DFT results

| Crystal | Symmetry | System | Method | Result |
|---|---|---|---|---|
| Mg2SnSiN4 | I-4 | - | RPA@r2SCAN | energy relative to the I-42m order -26.45 meV/atom |
| Y2BiTe | P4/mmm | - | r²SCAN | volume 30.4 Å³/atom |
| V2CTe | P63/mmc | - | GGA-PBEsol | bulk modulus 163 GPa |
| Hg2Zn3S5 | R3m | -3% uniaxial strain along [1-100], other dimensions held | PET-OMAD-S (machine-learned potential) | energy relative to the unstrained cell 5.766 meV/atom; uniaxial stress, positive in tension -2.915 GPa |